{"compound": "the reaction CH3CH(CH3)OH* → CH3CH(CH3)O* + H* on Mo(110) precovered with 5.3 Br per nm²", "system": "1.12 nm² cell", "method": "optB88-vdW//rev-vdW-DF2", "remark": "the same calculation in rev-vdW-DF2 missed its lab check on clean surfaces' barriers; any barrier to entering the layer is left out", "TS energy vs. gas-phase reactant [eV]": -0.37}
{"compound": "reaction Ir(hfac)(CO)2* → Ir(CF3C(O)CC(CF3)O)(CO)2* + H* on Ir(211) precovered with 7.7 NH per nm²", "system": "1.82 nm² cell, hfac: hexafluoroacetylacetonate", "method": "rev-vdW-DF2", "remark": "this method missed its lab check on clean surfaces' barriers; the barrier may be far too high, as the path may not begin at the reactant's lowest pose", "TS energy vs. gas-phase reactant [eV]": -0.16}
{"compound": "bond-breaking step HCOOH* → HCO* + OH* on Ru(10-15) with a pre-adsorbed (Cp) layer of 1.8 nm⁻²", "system": "periodic surface cell of 1.69 square nanometres", "method": "RPBE//rev-vdW-DF2", "remark": "any barrier to entering the layer is left out", "TS energy vs. gas-phase reactant [eV]": 0.15}
{"compound": "the reaction (CH3)3CNH2* → CH3C(CH2)(CH3)NH2* + H* on Rh(111) precovered with 3.0 PF3 per nm²", "system": "1.01 nm² cell", "method": "optB88-vdW//rev-vdW-DF2", "remark": "the same calculation in rev-vdW-DF2 missed its lab check on clean surfaces' barriers; any barrier to entering the layer is left out", "TS energy vs. gas-phase reactant [eV]": -0.86}